Computed values

| compound | system | functional | remark | result |
|---|---|---|---|---|
| aqueous equilibrium [Ta(O2)(OH)4(H2O)]⁻ + H2O2 ⇌ [Ta(O2)2(OH)2(H2O)]⁻ + 2 H2O | ligand, in any protonation state: peroxide | ωB97M-V/C-PCM//B3LYP-D4 with no outer waters | not checked against measurements, and ωB97M-V/SMD's mean absolute error on binding constants is 8.1 log units | log10 of the equilibrium constant at 25 °C 6.0 |
| reaction of [WO<sub>2</sub>(OH)<sub>2</sub>(H<sub>2</sub>O)<sub>2</sub>] with C<sub>6</sub>H<sub>6</sub>O<sub>2</sub> in water to give [WO(C<sub>6</sub>H<sub>4</sub>O<sub>2</sub>)(OH)<sub>2</sub>(H<sub>2</sub>O)] and 2 H<sub>2</sub>O | ligand, in any protonation state: catecholate | DLPNO-CCSD(T)/CBS//B3LYP-D4 plus ωB97M-V/SMD solvation with no outer waters | not checked against measurements, and ωB97M-V/SMD's mean absolute error on binding constants is 8.1 log units | log10 of the equilibrium constant at 25 °C 1.9 |
| aqueous equilibrium [ZrF2(OH)2(H2O)2] + HF + H2O ⇌ [ZrF3(OH)(H2O)4] | - | DLPNO-CCSD(T)/CBS//B3LYP-D4 plus ωB97M-V/SMD solvation with no outer waters | not checked against measurements, and ωB97M-V/SMD's mean absolute error on binding constants is 8.1 log units | log10 of the equilibrium constant at 25 °C 3.7 |
| formation of [NbO(C5H7O2)(OH)2(H2O)] from [NbO(OH)3(H2O)2] and C5H8O2 in aqueous solution with release of 2 H2O | ligand, in any protonation state: acetylacetonate | r2SCAN-D4/SMD//B3LYP-D4 with 12 explicit outer waters | not checked against measurements, and ωB97M-V/SMD's mean absolute error on binding constants is 1.8 log units | log10 of the equilibrium constant at 25 °C 9.0 |
| aqueous ligand substitution [B(HO<sub>2</sub>)(OH)<sub>3</sub>]⁻ + H<sub>2</sub>O<sub>2</sub> → [B(HO<sub>2</sub>)<sub>2</sub>(OH)<sub>2</sub>]⁻ + H<sub>2</sub>O | ligand, in any protonation state: peroxide | ωB97M-V/SMD//B3LYP-D4 with 12 explicit outer waters | not checked against measurements, and ωB97M-V/SMD's mean absolute error on binding constants is 1.8 log units | log10 of the equilibrium constant at 25 °C 3.4; standard Gibbs energy of reaction at 25 °C -19.6 kJ/mol |
| ligand-exchange equilibrium [WO<sub>2</sub>(C<sub>2</sub>H<sub>4</sub>O<sub>2</sub>)(OH)<sub>2</sub>(H<sub>2</sub>O)] + C<sub>2</sub>H<sub>4</sub>O<sub>2</sub> ⇌ [WO<sub>2</sub>(C<sub>2</sub>H<sub>4</sub>O<sub>2</sub>)<sub>2</sub>(OH)<sub>2</sub>] + H<sub>2</sub>O in water | ligand, in any protonation state: acetate | PBE0-D3(BJ)/SMD//B3LYP-D4 with no outer waters | not checked against measurements, and ωB97M-V/SMD's mean absolute error on binding constants is 8.1 log units | log10 of the equilibrium constant at 25 °C -2.0 |
| the aqueous equilibrium [Hf(OH)4(H2O)2] + C4H6O6 ⇌ [Hf(C4H3O6)(OH)(H2O)4] + H2O | ligand, in any protonation state: L-tartrate | ωB97M-V/SMD//B3LYP-D4 with 12 explicit outer waters | not checked against measurements, and ωB97M-V/SMD's mean absolute error on binding constants is 1.8 log units | log10 of the equilibrium constant at 25 °C 10.5; standard Gibbs energy of reaction at 25 °C -60.1 kJ/mol |
| 1:1 complex formation in water (MoO<sub>2</sub>(OH)<sub>2</sub>(H<sub>2</sub>O) + HF ⇄ MoO<sub>2</sub>F(OH)(H<sub>2</sub>O)<sub>2</sub>) | - | ωB97M-V/SMD//B3LYP-D4 with no outer waters | not checked against measurements, and ωB97M-V/SMD's mean absolute error on binding constants is 8.1 log units | log10 of the equilibrium constant at 25 °C 5.6; standard Gibbs energy of reaction at 25 °C -31.9 kJ/mol |
| solution equilibrium [Si(C<sub>2</sub>O<sub>4</sub>)(OH)<sub>4</sub>]^2- + C<sub>2</sub>H<sub>2</sub>O<sub>4</sub> <=> [Si(C<sub>2</sub>O<sub>4</sub>)<sub>2</sub>(OH)<sub>2</sub>]^2- + 2 H<sub>2</sub>O with water as the solvent | ligand, in any protonation state: oxalate | ωB97M-V/C-PCM//B3LYP-D4 with no outer waters | not checked against measurements, and ωB97M-V/SMD's mean absolute error on binding constants is 8.1 log units | log10 of the equilibrium constant at 25 °C 21.1 |
| the aqueous equilibrium [Zr(OH)4(H2O)2] + H2O2 ⇌ [Zr(O2)(OH)2(H2O)2] + 2 H2O | ligand, in any protonation state: peroxide | ωB97M-V/SMD//B3LYP-D4 with 12 explicit outer waters plus a DLPNO-CCSD(T) correction found without them | not checked against measurements, and ωB97M-V/SMD's mean absolute error on binding constants is 1.8 log units | log10 of the equilibrium constant at 25 °C 4.1 |
| the aqueous equilibrium [WO2(OH)2(H2O)2] + H4SiO4 ⇌ [WO2(H3SiO4)(OH)(H2O)2] + H2O | ligand, in any protonation state: silicate | PBE0-D3(BJ)/SMD//B3LYP-D4 with 12 explicit outer waters | not checked against measurements, and ωB97M-V/SMD's mean absolute error on binding constants is 1.8 log units | log10 of the equilibrium constant at 25 °C 0.9 |
| [Hf(OH)<sub>6</sub>]²⁻(aq) + H<sub>3</sub>PO<sub>4</sub>(aq) ⇌ [Hf(HPO<sub>4</sub>)(OH)<sub>4</sub>(H<sub>2</sub>O)]²⁻(aq) + H<sub>2</sub>O | ligand, in any protonation state: phosphate | DLPNO-CCSD(T)/CBS//B3LYP-D4 plus ωB97M-V/SMD solvation with no outer waters | not checked against measurements, and ωB97M-V/SMD's mean absolute error on binding constants is 8.1 log units | log10 of the equilibrium constant at 25 °C 22.1 |
| ligand-exchange equilibrium [Si(OH)<sub>4</sub>] + C<sub>6</sub>H<sub>5</sub>NO<sub>2</sub> ⇌ [Si(C<sub>6</sub>H<sub>4</sub>NO<sub>2</sub>)(OH)<sub>3</sub>] + H<sub>2</sub>O in water | ligand, in any protonation state: picolinate | ωB97M-V/SMD//B3LYP-D4 with 12 explicit outer waters plus a DLPNO-CCSD(T) correction found without them | not checked against measurements, and ωB97M-V/SMD's mean absolute error on binding constants is 1.8 log units | log10 of the equilibrium constant at 25 °C -4.9 |
| the aqueous equilibrium [SiF3(OH)2]⁻ + HF ⇌ [SiF4(OH)]⁻ + H2O | - | LC-ωPBE-D3(BJ)/SMD//B3LYP-D4 with no outer waters | not checked against measurements, and ωB97M-V/SMD's mean absolute error on binding constants is 8.1 log units | log10 of the equilibrium constant at 25 °C 6.7 |
| aqueous complexation equilibrium NbOCl(OH)3(H2O)⁻ + H⁺ + Cl⁻ = NbOCl2(OH)2(H2O)⁻ + H2O | - | ωB97M-V/SMD//B3LYP-D4 with 12 explicit outer waters plus a DLPNO-CCSD(T) correction found without them | not checked against measurements, and ωB97M-V/SMD's mean absolute error on binding constants is 1.8 log units | log10 of the equilibrium constant at 25 °C 0.9 |
| ligand-exchange equilibrium [CrO<sub>2</sub>(OH)<sub>2</sub>] + HF ⇌ [CrO<sub>2</sub>F(OH)] + H<sub>2</sub>O in water | - | ωB97M-V/SMD//B3LYP-D4 with no outer waters | not checked against measurements, and ωB97M-V/SMD's mean absolute error on binding constants is 8.1 log units | log10 of the equilibrium constant at 25 °C 1.5; standard Gibbs energy of reaction at 25 °C -8.4 kJ/mol |
| aqueous ligand substitution [SiO(OH)<sub>3</sub>]⁻ + C<sub>7</sub>H<sub>6</sub>O<sub>3</sub> → [Si(C<sub>7</sub>H<sub>4</sub>O<sub>3</sub>)(OH)<sub>3</sub>]⁻ + H<sub>2</sub>O | ligand, in any protonation state: salicylate | ωB97M-V/C-PCM//B3LYP-D4 with no outer waters | not checked against measurements, and ωB97M-V/SMD's mean absolute error on binding constants is 8.1 log units | log10 of the equilibrium constant at 25 °C 7.1 |
| the aqueous equilibrium [TaO(OH)4(H2O)]⁻ + C3H4O4 ⇌ [TaO(C3H2O4)(OH)2(H2O)]⁻ + 2 H2O | ligand, in any protonation state: malonate | PBE0-D3(BJ)/SMD//B3LYP-D4 with 12 explicit outer waters | not checked against measurements, and ωB97M-V/SMD's mean absolute error on binding constants is 1.8 log units | log10 of the equilibrium constant at 25 °C 11.0 |
| the aqueous equilibrium [WO2(O2)(OH)]⁻ + H2O2 ⇌ [WO(O2)2(OH)(H2O)]⁻ | ligand, in any protonation state: peroxide | LC-ωPBE-D3(BJ)/SMD//B3LYP-D4 with no outer waters | not checked against measurements, and ωB97M-V/SMD's mean absolute error on binding constants is 8.1 log units | log10 of the equilibrium constant at 25 °C 4.1 |
| reaction of [Ti(OH)<sub>4</sub>(H<sub>2</sub>O)<sub>2</sub>] with C<sub>4</sub>H<sub>7</sub>NO<sub>4</sub> in water to give [Ti(C<sub>4</sub>H<sub>6</sub>NO<sub>4</sub>)(OH)<sub>3</sub>(H<sub>2</sub>O)] and 2 H<sub>2</sub>O | ligand, in any protonation state: L-aspartate | r2SCAN-D4/SMD//B3LYP-D4 with 12 explicit outer waters | not checked against measurements, and ωB97M-V/SMD's mean absolute error on binding constants is 1.8 log units | log10 of the equilibrium constant at 25 °C 5.8 |
| reaction of [Ge(C<sub>2</sub>O<sub>4</sub>)(OH)<sub>2</sub>(H<sub>2</sub>O)<sub>2</sub>] with C<sub>2</sub>H<sub>2</sub>O<sub>4</sub> in water to give [Ge(C<sub>2</sub>O<sub>4</sub>)<sub>2</sub>(H<sub>2</sub>O)<sub>2</sub>] and 2 H<sub>2</sub>O | ligand, in any protonation state: oxalate | r2SCAN-D4/SMD//B3LYP-D4 with 12 explicit outer waters | not checked against measurements, and ωB97M-V/SMD's mean absolute error on binding constants is 1.8 log units | log10 of the equilibrium constant at 25 °C 5.8 |
| the aqueous equilibrium [B(OH)4]⁻ + H2O2 ⇌ [B(HO2)(OH)3]⁻ + H2O | ligand, in any protonation state: peroxide | DLPNO-CCSD(T)/CBS//B3LYP-D4 plus ωB97M-V/SMD solvation with no outer waters | not checked against measurements, and ωB97M-V/SMD's mean absolute error on binding constants is 8.1 log units | log10 of the equilibrium constant at 25 °C 3.4 |
| ligand exchange [TaO(OH)<sub>3</sub>(H<sub>2</sub>O)<sub>2</sub>] + CH<sub>3</sub>O<sub>3</sub>S⁻ + H⁺ → [Ta(CH<sub>3</sub>O<sub>3</sub>S)(OH)<sub>4</sub>(H<sub>2</sub>O)] + H<sub>2</sub>O in water | ligand, in any protonation state: methanesulfonate | PBE0-D3(BJ)/SMD//B3LYP-D4 with no outer waters and a literature proton hydration energy | not checked against measurements, and ωB97M-V/SMD's mean absolute error on binding constants is 8.1 log units | log10 of the equilibrium constant at 25 °C 6.2 |
| aqueous equilibrium [Sb(OH)3] + HSO4⁻ + H⁺ ⇌ [Sb(SO4)(OH)(H2O)2] | ligand, in any protonation state: sulfate | DLPNO-CCSD(T)/CBS//B3LYP-D4 plus ωB97M-V/SMD solvation with no outer waters and a literature proton hydration energy | not checked against measurements, and ωB97M-V/SMD's mean absolute error on binding constants is 8.1 log units | log10 of the equilibrium constant at 25 °C -4.7 |
| formation of [NbO(H3SiO4)(OH)3(H2O)]⁻ and H2O from [NbO(OH)4(H2O)]⁻ and H4SiO4 in aqueous media | ligand, in any protonation state: silicate | PBE0-D3(BJ)/SMD//B3LYP-D4 with 12 explicit outer waters | not checked against measurements, and ωB97M-V/SMD's mean absolute error on binding constants is 1.8 log units | log10 of the equilibrium constant at 25 °C 2.2 |
| ligand-exchange equilibrium [TiF<sub>3</sub>(OH)(H<sub>2</sub>O)<sub>2</sub>] + HF ⇌ [TiF<sub>4</sub>(H<sub>2</sub>O)<sub>2</sub>] + H<sub>2</sub>O in water | - | r2SCAN-D4/SMD//B3LYP-D4 with no outer waters | not checked against measurements, and ωB97M-V/SMD's mean absolute error on binding constants is 8.1 log units | log10 of the equilibrium constant at 25 °C 7.7 |
| ligand-exchange equilibrium [Zr(OH)<sub>4</sub>(H<sub>2</sub>O)<sub>2</sub>] + H<sub>4</sub>SiO<sub>4</sub> ⇌ [Zr(H<sub>3</sub>SiO<sub>4</sub>)(OH)<sub>3</sub>(H<sub>2</sub>O)<sub>2</sub>] + H<sub>2</sub>O in water | ligand, in any protonation state: silicate | ωB97M-V/SMD//B3LYP-D4 with 12 explicit outer waters | not checked against measurements, and ωB97M-V/SMD's mean absolute error on binding constants is 1.8 log units | log10 of the equilibrium constant at 25 °C 4.9; standard Gibbs energy of reaction at 25 °C -27.8 kJ/mol |
| solution equilibrium [Sn(OH)<sub>6</sub>]^2- + C<sub>3</sub>H<sub>4</sub>O<sub>4</sub> <=> [Sn(C<sub>3</sub>H<sub>2</sub>O<sub>4</sub>)(OH)<sub>4</sub>]^2- + 2 H<sub>2</sub>O with water as the solvent | ligand, in any protonation state: malonate | ωB97M-V/SMD//B3LYP-D4 with 12 explicit outer waters | not checked against measurements, and ωB97M-V/SMD's mean absolute error on binding constants is 1.8 log units | log10 of the equilibrium constant at 25 °C 10.8; standard Gibbs energy of reaction at 25 °C -61.4 kJ/mol |
| the aqueous equilibrium [WO2(OH)2(H2O)2] + C2H4O3 ⇌ [WO(C2H2O3)(OH)2(H2O)] + 2 H2O | ligand, in any protonation state: glycolate | ωB97M-V/SMD//B3LYP-D4 with 12 explicit outer waters plus a DLPNO-CCSD(T) correction found without them | not checked against measurements, and ωB97M-V/SMD's mean absolute error on binding constants is 1.8 log units | log10 of the equilibrium constant at 25 °C 3.9 |
| the aqueous equilibrium [SiO2F(OH)]²⁻ + HF ⇌ [SiO2F2]²⁻ + H2O | - | ωB97M-V/C-PCM//B3LYP-D4 with no outer waters | not checked against measurements, and ωB97M-V/SMD's mean absolute error on binding constants is 8.1 log units | log10 of the equilibrium constant at 25 °C 9.7 |
| ligand exchange [As(OH)<sub>3</sub>] + Cl⁻ + H⁺ ⇌ [AsCl(OH)<sub>2</sub>] + H<sub>2</sub>O in water | - | r2SCAN-D4/SMD//B3LYP-D4 with 12 explicit outer waters | not checked against measurements, and ωB97M-V/SMD's mean absolute error on binding constants is 1.8 log units; a structure keeps a stray imaginary mode | log10 of the equilibrium constant at 25 °C -3.9 |
| solution equilibrium [Ge(OH)<sub>6</sub>]^2- + C<sub>6</sub>H<sub>6</sub>O<sub>2</sub> <=> [Ge(C<sub>6</sub>H<sub>4</sub>O<sub>2</sub>)(OH)<sub>4</sub>]^2- + 2 H<sub>2</sub>O with water as the solvent | ligand, in any protonation state: catecholate | LC-ωPBE-D3(BJ)/SMD//B3LYP-D4 with no outer waters | not checked against measurements, and ωB97M-V/SMD's mean absolute error on binding constants is 8.1 log units | log10 of the equilibrium constant at 25 °C 13.7 |